formula, symmetry, method, remark, result
Ag2TiTe3, C2/m, r2SCAN+rVV10, -, electron DOS effective mass 3.1 mₑ; effective DOS Nc (T = 300 K) 1.4e+20 cm^-3; energy difference between the first and second conduction bands 0.17 eV; hole effective mass mh* 0.25 mₑ; hole density-of-states effective mass 0.44 mₑ; effective density of states in the valence band at 300 K 7.2e+18 cm^-3
Ca2MgIr2In3, "Cm, #8", r2SCAN, -, dip position in the reflection spectrum 440 nm; reflectivity at the dip 47 %
Bi2MnTe4, R-3m, r2SCAN+rVV10 shifted to the HSE06 gap, -, n∞ 4.41; high-frequency dielectric constant ε∞ 19.4; refractive index n (λ = 589 nm) 6.34; long-wavelength Δn 0.050; Δn at 589 nm 0.702; threshold energy for direct absorption of 1 per micrometer 1.36 eV
VSiP, C2/m, r2SCAN, -, real part of the dielectric function at 633 nm 20; imaginary permittivity ε″ at 633 nm 29
CsPuVCl6, "P312, #149", r2SCAN+U, -, "Cs 5p electron count per atom (filled states) 6.0; cesium 5p band centre (filled states only, valence band top at zero) -8.02 eV; Pu 6d electron count per atom (filled states) 1.7; Pu 5f electron count per atom (filled states) 5.2; plutonium 5f band centre (filled states only, valence band top at zero) -1.04 eV; V 3d electron count per atom (filled states) 3.6"
Y4S3, "C2/m, #12", r2SCAN, "metallic, and in good metals electrons carry most of the heat", Pugh's ductility index (B/G) 1.84; longitudinal sound velocity vL 5.54 km/s; shear-wave speed cs 3.11 km/s; mean sound speed 3.46 km/s; Debye temperature 361 K; lower limit of lattice thermal conductivity 0.80 W/m-K
NiAs-type NiTe, P63/mmc, r2SCAN, -, D(EF) 0.62 per eV per atom
Tl4Nd3DyS8, R-3m, r2SCAN+rVV10, -, in-plane electron effective mass m*ab 0.66 mₑ; me*[001] 5.8 mₑ
Ba3NiZn3, "C2/m, #12", r2SCAN, -, nearest-neighbour Ni–Zn distance 2.49 angstrom; nearest-neighbour Zn–Zn distance 2.89 angstrom; nearest-neighbour Ba–Zn distance 3.23 angstrom
SnTaNbO6, "P-31c, #163", r2SCAN, -, theoretical bandgap 1.68 eV
BaZrO3, "Imma, #74", r2SCAN, -, bulk modulus K 156 GPa
Zr2TaRh3, "Immm, #71", r2SCAN, -, plasma frequency ωp 3.57 eV; root-mean-square Fermi velocity 4.65 ×10⁵ m/s; electrical resistivity times electron MFP 18.7 ×10⁻¹⁶ Ω m²; minimum plasma frequency 2.11 eV; highest plasma frequency ωp in any direction 4.65 eV; ρ0λ along the best axis 11.3 ×10⁻¹⁶ Ω m²